DFT results

With r2SCAN with half a core hole, we obtain for an O atom (neighbours Zn at 1.93 Å (which has 4 O), Zn at 1.97 Å (4 O), Zn at 1.99 Å (4 O), Zn at 2.02 Å (5 O)) in a-GaZnO (Ga:Zn = 1:5) (defect-free melt-quenched model 7, after rearrangement to a lower-energy configuration, 1 eV broadening, energies calibrated against the measured peak of ZnO) (remark: not checked against measurements; a learned potential made the glass) a peak cross-section of the O K-edge absorption (1st of 4 peaks) of 1.07 Mb, a peak cross-section of the O K-edge absorption (2nd of 4 peaks) of 1.05 Mb, a peak cross-section of the O K-edge absorption (3rd of 4 peaks) of 0.55 Mb and a peak cross-section of the O K-edge absorption (4th of 4 peaks) of 0.49 Mb. With r2SCAN, we obtain for C on O's site with added H near the interface of amorphous Al2O3 on amorphous InGaZnO4 (1.2 Å into the amorphous InGaZnO4 from interface 1) (remark: one site in one model; the glass itself may hold the carrier; the passivant doesn't stay bonded at the defect; includes a wider rearrangement of the stack; an unsure charge correction; its depth differs with its charge; the same calculation in HSE06 missed its lab check) a transition level above valence band of amorphous InGaZnO4 (+7/+5) of 1.16 eV. With PBEsol on HSE06 geometries, we obtain for a defect pair of boron-site silicon and boron-site carbon in cubic BN (charge +1, spin 1/2, about Cs symmetry, nucleus: B with 4 N at 1.54 to 1.57 Å, 2.32 Å from the atom with the most spin) (remark: this charge is never the stable one) an isotropic ¹¹B hyperfine coupling a of 16.3 MHz, an axial ¹¹B hyperfine coupling b (A∥ = a + 2b) of 1.18 MHz, a quadrupole coupling eQVzz/h of ¹¹B of 0.34 MHz and a net spin on the atom (in its Voronoi cell) of 0.020 electrons. With r2SCAN+rVV10//rev-vdW-DF2, we obtain for the reaction H2O* → OH* + H* on Si-terminated tetragonal WSi2(112) precovered with 14.5 O per nm² (1.24 nm² cell) (remark: the same calculation in rev-vdW-DF2 missed its lab check on clean surfaces' barriers; the surface itself rearranges; the layer rearranges into a lower form than its reference; the layer rearranges into a higher form than its reference, and a lower one may exist; the layer has a lower arrangement that the search missed; may include a further rebuilding of the surface; only an estimate, as no saddle converged) a reverse activation barrier from the separately adsorbed products of 2.46 eV. With r2SCAN+rVV10, we obtain for the band of the symmetric C-H stretch of CH3 bonded to Si (3 modes per cell) at the reacting site after the step SiMe3(NMe2) → SiMe3* + NMe2* on bare GaAs(110) (cell area 1.4 nm²) (remark: the product may have lower forms) a mean length of the stretching bonds of 1.095 Å and a Cartesian force constant between the bond's two atoms (along the bond) of 29.8 eV/Å². Calculations on the removal of one surface atom as GeBr(g) on Ge(110), with one H on each top Ge atom, after replacing 2.2 H per nm² by Br (1.36 nm² cell) with rev-vdW-DF2//r2SCAN+rVV10 (remark: not checked against measurements; an upper bound) yield a removal energy (at the easiest site found, with any ligands taken from the surface) of 3.85 eV. With HSE06, we obtain for Be on Al's site next to Hf on Al's site in wurtzite AlN in P63mc (in its lowest form at each charge) (remark: its two charges lie on unlike sites or axes; not checked against measurements) a transition level above valence band (+1/0) of 0.45 eV, a pressure coefficient of the transition level's height above the valence band (+1/0) of -20 meV/GPa and a pressure coefficient of the transition level's depth below the conduction band (+1/0) of 64 meV/GPa. Calculations on planar-constrained hexagonal h-AlN with 8.33% of the cations replaced by Mg and 8.33% by Sn (σ = 0, single SQS configuration, Al₄₀Mg₄Sn₄N₄₈) with r2SCAN+rVV10 yield a mean Bader charge of Al of 2.52 e, a mean Bader charge of Mg of 1.71 e, a mean Bader charge of Sn of 2.19 e and a mean Bader charge of N of -2.43 e. With rev-vdW-DF2, we obtain for Zr(C₂H₅)F₃* on Al-terminated D0₂₃ (tI16) ZrAl₃(110) a net Bader charge on the adsorbate of -1.77 e, a work function change on adsorption (one adsorbate per 1.47 nm²) of -0.26 eV and a highest harmonic wavenumber of the adsorbate of 2983 cm-1. Calculations on pyridine adsorbed on fluorinated anatase TiO2(001), with 4.7 terminal F per nm² (undissociated, 0.78 molecules/nm²) with rev-vdW-DF2//r2SCAN+rVV10 (remark: not checked against measurements; the real surface's reconstruction is left out) yield an adsorption energy (negative if bound) of -1.23 eV. Calculations on tin-site gold in rutile SnO₂ in P4₂/mnm (ground-state structure at each charge state q) with HSE06 (remark: the spin is unsure; the supercell may bias an open shell's anisotropy; not checked against measurements) yield a change in formation energy at a hydrostatic volume change of -1.5% (charge -1, Fermi level at the valence band top) of 104 meV, a change in formation energy at a hydrostatic volume change of +1.5% (charge -1, Fermi level at the valence band top) of -102 meV, a change in formation energy at -2% biaxial strain in the (001) plane (charge -1, Fermi level at the valence band top) of 147 meV, a change in formation energy at +2% biaxial strain in the (001) plane (charge -1, Fermi level at the valence band top) of -129 meV, a change in formation energy at -1% strain under uniaxial stress along [100] (charge -1, Fermi level at the valence band top) of 15 meV and a change in formation energy at +1% strain under uniaxial stress along [100] (charge -1, Fermi level at the valence band top) of -14 meV. Calculations on zirconium-site silver in baddeleyite (ZrO₂) (charge -2, spin 1/2, about C1 symmetry, nucleus: Zr with 7 O at 1.99 to 2.28 Å, 3.71 Å from the atom with the most spin) with PBEsol on HSE06 geometries yield a net spin on the atom (in its Voronoi cell) of 0.007 electrons. Calculations on the reaction Si2H6* → 2 SiH3* on Si-terminated C54-TiSi2(111) precovered with 1.7 C6H6 per nm² (1.82 nm² cell) with harmonic transition-state theory on r2SCAN+rVV10//rev-vdW-DF2 (remark: the same calculation in rev-vdW-DF2 missed its lab check on clean surfaces' barriers; an adsorbed state may be short-lived; it may split as it lands; the saddle is mainly another motion than the bond's breaking; further bonds break past the saddle) yield a log10 of the forward rate constant in s⁻¹ (200 °C) of 11.0, a log10 of the forward rate constant in s⁻¹ (300 °C) of 11.2 and a log10 of the forward rate constant in s⁻¹ (400 °C) of 11.3. With r2SCAN+rVV10//rev-vdW-DF2, we obtain for the dissociation of adsorbed N₂H₄ into NH₂NH* and H* on Ir(111) bearing 1.9 hexafluoroacetylacetonate per nm² (1.61 nm² cell, hfac: hexafluoroacetylacetonate) (remark: the same calculation in rev-vdW-DF2 missed its lab check on clean surfaces' barriers; the barrier may be too high, as the path starts above the reactants' lowest state) an activation barrier from the adsorbed reactant of 1.35 eV and a reverse activation barrier from the separately adsorbed products of 1.17 eV. With PBEsol on HSE06 geometries, we obtain for Mn on Ga's site next to interstitial F in wurtzite GaN in P63mc (charge 0, spin 3/2, about Cs symmetry, nucleus: Mn with 1 F at 1.82 Å and 4 N at 1.92 to 2.02 Å, part of the defect and with the most spin) (remark: transition-metal guests' couplings missed their lab check; the orbital term is left out, and may be large) an isotropic ⁵⁵Mn hyperfine coupling a of -92.0 MHz and an axial ⁵⁵Mn hyperfine coupling b (A∥ = a + 2b) of 19.8 MHz. Calculations on a defect pair of a vacancy on the oxygen sublattice and germanium-site hafnium in alpha-quartz GeO₂ (charge +1, spin 1/2, about C1 symmetry, nucleus: O with 2 Ge at 1.74 to 1.78 Å, 1.78 Å from the atom with the most spin) with r2SCAN on HSE06 geometries (remark: this charge is never the stable one) yield a quadrupole coupling eQVzz/h of ¹⁷O of -6.55 MHz and a net spin on the atom (in its Voronoi cell) of 0.126 electrons. Calculations on CH₃NC(CH₂)NCH₃* → CH₃NCNCH₃* + CH₂* on Cl-precovered, Si-terminated CoSi₂(111) (5.4 Cl/nm²) (surface cell area 1.12 nm²) with harmonic transition-state theory on optB88-vdW//rev-vdW-DF2 (remark: the same calculation in rev-vdW-DF2 missed its lab check on clean surfaces' barriers; the surface itself rearranges; the layer rearranges into a lower form than its reference; the layer has a lower arrangement that the search missed; counts from the reactant's rearranged layer; the barrier may be too low, as DFT didn't follow the whole path) yield a log10 of the forward rate constant in s⁻¹ (200 °C) of 3.5, a log10 of the forward rate constant in s⁻¹ (300 °C) of 5.3, a log10 of the forward rate constant in s⁻¹ (400 °C) of 6.6 and a log10 of the backward rate constant in s⁻¹ (300 °C, per site at unit coverages) of 4.6. Calculations on the reaction Rh(MeCp)(chd)* → Rh(cyclo[C(CH2)CHCHCHCH])(chd)* + H* on Rh(111) precovered with 7.6 O per nm² (1.57 nm² cell, chd: 1,3-cyclohexadiene) with harmonic transition-state theory on r2SCAN+rVV10//rev-vdW-DF2 (remark: the same calculation in rev-vdW-DF2 missed its lab check on clean surfaces' barriers; the layer has a lower arrangement that the search missed; the barrier may be too high, as the path starts above the reactants' lowest state; the layer rearranges into a higher form than its reference, and a lower one may exist; the search may have missed a lower arrangement of the layer; any barrier to entering the layer is left out; the slab's lower magnetic state isn't used; may be too fast, as any rise to the separated fragments isn't counted) yield a log10 of the reaction probability per collision from the gas (300 °C, if the layer doesn't block it) of 0.0. Calculations on a C atom (bonded to 3 H and C; one of 6 alike) of intact adsorbed SiH2(NHtBu)2 on bare monoclinic HfO2(-111) (coverage 0.76 per nm²) with HSE06 ΔSCF on r2SCAN+rVV10 geometries (remark: its lab check passed, but had no case like this; at best metastable, as a reacted form is lower) yield a core-level C 1s binding energy (from the vacuum level of the adsorbate-free surface, calibrated to one measured line) of 289.98 eV. With r2SCAN, we obtain for a Zn atom (bonded to 4 O; to 5 O without the defect; 3.43 Å from the defect) at an O vacancy holding one H (charge +1; as H on metal; the missing O was bonded to 2 In and 1 Zn; nearest metals Zn at 2.0 Å, In at 2.1 Å, In at 2.5 Å, Zn at 2.8 Å and Zn at 3.2 Å) in amorphous In-Zn oxide (In:Zn = 1:5) (remark: not checked against measurements; a learned potential made the glass; without the cell's charged background, about 0.2 eV higher per unit of positive charge; with the core hole its sign may differ) an initial-state Zn 1s binding-energy shift (relative to its element's mean in the defect-free film) of -0.42 eV and an initial-state Zn 1s binding-energy shift (relative to the same atom without the defect) of 0.07 eV. Calculations on an In atom (with a share of the trapped electrons; neighbours O at 2.16, 2.21 and 2.30 Å; nearest metal Ga at 2.99 Å; 3.71 Å from the defect) at interstitial H (charge -1; as a hydroxyl; nearest metals Ga at 2.4 Å, Ga at 2.7 Å, In at 2.8 Å, In at 3.0 Å and Ga at 3.1 Å) in amorphous In-Ga-Zn oxide (In:Ga:Zn = 1:4:1) with r2SCAN (remark: such values missed their lab check, which had only other elements; a learned potential made the glass; metals trap two of the electrons, and in HSE06 such forms are almost never as stable as charge +1) yield a quadrupole coupling C_Q of ¹¹⁵In of -364 MHz and a field-gradient asymmetry η of 0.66. With LAK on r2SCAN geometries, we obtain for bulk SiGe (F-43m) in which 1.56% of the silicon sites are occupied by cadmium (impurity density 3.7×10²⁰ cm⁻³) (ordered alloy, neutral dopants in a periodic supercell, undoped r2SCAN lattice parameters, without SOC) (remark: not checked against measurements; its carriers are neither clearly free nor bound; the valence band edge is ill-defined) a calculated mean energy of the minority-spin impurity band in the gap (above the valence band edge) of 0.30 eV, a calculated bottom of the minority-spin impurity band in the gap (above the valence band edge) of 0.17 eV, a calculated top of the minority-spin impurity band in the gap (above the valence band edge) of 0.46 eV, a filling of the minority-spin impurity band in the gap of 9 %, a share on Cd of the minority-spin impurity band in the gap of 14 % and a share on Cd's neighbors of the minority-spin impurity band in the gap of 33 %. Calculations on the second intermediate in the aqueous cleavage of the Hf-O bond of Hf(OH)3-OY(OH)2(H2O) (a cluster model of doped or mixed HfO2) by HF2⁻ (3 further explicit waters, etchant at 1 mol/L, a path on which the metal first binds the new group; at this point: with the bond whole and a new group other than water on the metal) with ωB97M-V/SMD//B3LYP-D4 yield a Hf-O Wiberg bond order (bond to the leaving group) of 0.54 and an intrinsic atomic orbital charge on the leaving O of -0.83 e. With DD-RSH-CAM, we obtain for Li on Al's site in Ga7AlAs8 in F-43m (an ordered alloy) (remark: spin-orbit coupling matters here, and is left out; may be too deep) a transition level above valence band (-1/-2) of 0.42 eV and a transition level below conduction band (-1/-2) of 1.29 eV. With r2SCAN+rVV10, we obtain for a surface Ni atom (bonded to 9 Ni, and to C of the adsorbate; 0.1 Å above the adsorbate-free surface's top heavy atom; one of 6 alike) beside reacted Mo(CO)6 (split into C5MoO5 (on Ni) and CO (on Ni)) on adsorbate-free Ni (111) facet (1.20 nm⁻² coverage) (remark: other products may be lower) a shortest bond length Ni-Ni of 2.44 Å, a longest bond length Ni-Ni of 2.54 Å and a bond length Ni-C (to the adsorbate) of 1.92 Å. Calculations on a defect pair of oxygen-site nitrogen and oxygen-site nitrogen in θ-Al₂O₃ in C2/m (charge -1, spin 1/2, on the O site with 3 Al at a mean 1.79 Å and the O site with 3 Al at a mean 1.79 Å, about C2h symmetry, nucleus: Al with 1 N at 1.85 Å and 5 O at 1.90 to 2.05 Å, 1.85 Å from the atom with the most spin, mean of 2 alike) with PBEsol on HSE06 geometries (remark: this charge is never the stable one; the isotropic part lacks core polarization) yield an isotropic ²⁷Al hyperfine coupling a of -17.5 MHz and an axial ²⁷Al hyperfine coupling b (A∥ = a + 2b) of -0.78 MHz. With r2SCAN+rVV10, we obtain for acetylacetone (enol) adsorbed on bare tetragonal W2N(001), of the β-Mo2N type (undissociated, 0.68 molecules/nm²) (remark: the surface is metastable, as it has a lower form) a deformation energy of the surface of 0.64 eV, a deformation energy of the adsorbate of 3.53 eV, an interaction energy of the deformed adsorbate and surface of -8.08 eV and a nonlocal dispersion term of the adsorption energy of -0.73 eV. With r2SCAN ΔSCF on r2SCAN+rVV10 geometries, we obtain for an F atom (in F4H3N2W; bonded to W) of the adsorbed product of the step O-WF5* + N2H4 → O-WF4(NHNH2)* + HF (earlier: WF6 binds at O-H and loses F as HF) on α-cristobalite SiO2(101) with 4.9 single silanols per nm² (coverage 0.61 per nm²) (remark: not checked against measurements; the product may have lower forms; less sure, as electrons probably drifted into a level that the hole pulls down) a core-level F 1s binding-energy shift (relative to F bonded to W in gaseous WF6) of -2.20 eV and a final-state (screening) part of the F 1s shift (relative to F bonded to W in gaseous WF6) of -0.91 eV. With r2SCAN ΔSCF on HSE06 geometries, we obtain for a C atom (bonded to 1 C at 1.52 Å and 3 Si at 1.95 Å; 1.5 Å from the defect's centre; 1.3 Å into the 4H-SiC from the interface at the Si face (0001) of 4H-SiC) at a regular C-C bond with added NH (charge +1; spin moment 1 μB; 0.1 Å into the 4H-SiC from the interface at the Si face (0001) of 4H-SiC) in a stack of 4H-SiC with SiO₂ films on its polar faces (model 4) (remark: atoms' shifts narrowly missed their lab check; one small model of the interface; the mean of any spin-split line; a bond of the stack has broken; the named bond stays whole, and another breaks) a core-level C 1s binding-energy shift (relative to the same atom without the defect) of 1.00 eV. With r2SCAN with HSE06 band edges, we obtain for aluminum-site cerium in rhombohedral LaAlO₃ in R-3c (remark: not checked against measurements) a zero phonon line (hole capture at charge 0) of 4.32 eV, a relaxation energy (hole capture at charge 0) of 0.84 eV, a mean phonon energy (hole capture at charge 0) of 87 meV, a lower bound on the Huang Rhys factor (hole capture at charge 0) of 9.7, a classical barrier to nonradiative capture (hole capture at charge 0) of 3.58 eV and an emission width at 300 K (hole capture at charge 0) of 0.66 eV. Calculations on a surface Ru atom (bonded to 9 Ru, and to O of the adsorbate; 0.1 Å above the adsorbate-free surface's top heavy atom; one of 3 alike) beside intact adsorbed Hf(OtBu)4 on adsorbate-free Ru (0001) facet (0.63 nm⁻² coverage) with PBEsol ΔSCF on r2SCAN+rVV10 geometries (remark: its lab check passed, but had no case like this) yield a core-level Ru 3d5/2 binding energy (from the Fermi level, calibrated to one measured line) of 279.86 eV and a core-level Ru 3d5/2 binding-energy shift (relative to the substrate's own line) of -0.13 eV. Calculations on a Si atom (bonded to 3 O at 1.64 to 1.70 Å and 1 N at 1.74 Å; bonded to the added N; 3.0 Å into the amorphous SiO2 from the electrode's outer plane) at N on O's site (1.5 Å outside the electrode's outer plane) in a stack of Mo(110)–amorphous SiO₂–Mo(110) junction with O added at an areal density of 1.8 nm⁻² with PBEsol ΔSCF on r2SCAN geometries (remark: atoms' shifts narrowly missed their lab check; one small model of the interface; the stack has a lower, rebuilt form; the shift's zero is unsure by a few tenths of an eV; the frozen core made Si's shifts 12% too large in test molecules) yield a core-level Si 2p binding-energy shift (relative to the mean line 3 to 5.5 Å from the metal in the amorphous SiO2 without the defect) of -1.04 eV, an initial-state part of the Si 2p shift (relative to the mean line 3 to 5.5 Å from the metal in the amorphous SiO2 without the defect) of -0.21 eV and a final-state (screening) part of the Si 2p shift (relative to the mean line 3 to 5.5 Å from the metal in the amorphous SiO2 without the defect) of -0.83 eV.